r2SCAN+rVV10 shifted to the HSE06 gap run on bayerite AlO3H3 (space group P21/c, #14) finished: lowest photon energy with direct absorption coefficient α_dir ≥ 1 μm⁻¹ = 7.65 eV, computed optical absorption onset relative to E_g = 0.06 eV, lowest photon energy with direct absorption coefficient α_dir ≥ 10 μm⁻¹ = 8.29 eV, direct contribution to the absorption coefficient at 589 nm = 0.00 per μm, theoretical maximum power conversion efficiency of a 0.5 μm thick solar cell from direct absorption = 0.0 %
r²SCAN run on tetragonal ZnAgMg6 (space group I4/mmm, #139) finished: principal EFG component V_zz at the Zn site = 0.45 ×10²¹ V/m², (V_xx − V_yy)/V_zz at the Zn site = 0.00, size of the Zn NMR quadrupolar coupling C_Q = 1.32 MHz, highest pure quadrupole resonance frequency of zinc = 0.397 MHz
r²SCAN run on CsLu2CuS4 (space group Cmcm) finished: average Bader volume of Cs = 31.6 Å3, average Bader volume of Lu = 14.3 Å3, average Bader volume of Cu = 13.0 Å3, average Bader volume of S = 28.2 Å3
r²SCAN run on Mo2FeGaN (space group P4/mmm) finished: size of the N NMR quadrupolar coupling C_Q = 1.04 MHz, highest pure quadrupole resonance frequency of nitrogen = 0.780 MHz
r²SCAN run on tetragonal Rh3Mg4 (space group I4/mmm, #139) finished: G = 52.5 GPa, elastic modulus = 132 GPa, Poisson's ratio (μ) = 0.26, D_calc = 6.15 g/cm^3, bulk modulus −V(∂P/∂V) = 88.1 GPa, universal anisotropy factor A_U = 0.92
r²SCAN run on orthorhombic Al5Cu2Sr (space group Immm, #71) finished: second-order elastic constant C44 = 58.8 GPa, second-order elastic constant C55 = 56.7 GPa, second-order elastic constant C66 = 73.2 GPa
r2SCAN+U run on trigonal FeRaTeO6 (space group P312, #149) finished: mean combined spin moment of each Fe atom and the polarization it induces = 4 μB
r²SCAN run on ferruccite (NaBF4) finished: second-order elastic constant C44 = 17.2 GPa, second-order elastic constant C55 = 3.9 GPa, second-order elastic constant C66 = 14.9 GPa
r²SCAN run on NbMnPd2 (space group P4/mmm) finished: optical absorption per unit volume of a small spherical particle in water between 400 and 700 nm = 9.3 μm²/μm³, optical absorption per unit volume of a small spherical particle in water between 700 and 1350 nm = 3.9 μm²/μm³
r²SCAN run on RbK(NO3)2 (space group C2/c) finished: electron effective mass m_n* (density of states) = 2.6 m₀, CB effective density of states at 300 K = 1.1e+20 cm^-3, energy separation to the next conduction band = 0.26 eV, effective mass of a hole (m*_h) = 7.0 m₀, effective hole mass for density of states calculations = 7.7 m₀, valence band effective density of states N_v at 300 K = 5.3e+20 cm^-3
r2SCAN+U+rVV10 run on monoclinic FeMnBr4 (space group C2/m, #12) finished: in-plane effective electron mass m*_e,∥ = 1.5 m₀, electron effective mass m_n* (density of states) = 2.3 m₀, CB effective density of states at 300 K = 8.8e+19 cm^-3, gap to the next-higher conduction band in the same spin channel = 0.81 eV, energy of the opposite-spin conduction band minimum above the CBM = 1.00 eV, effective mass of a hole (m*_h) = 2.1 m₀
r2SCAN+rVV10 run on triclinic C16H20Cl2FeMnN6O2 (space group P-1, #2) finished: valence band effective density of states N_v at 300 K = 5.8e+20 cm^-3, VB1–VB2 splitting in the spin channel of the VBM = 0.15 eV, splitting between the highest spin-up and highest spin-down valence states = 0.30 eV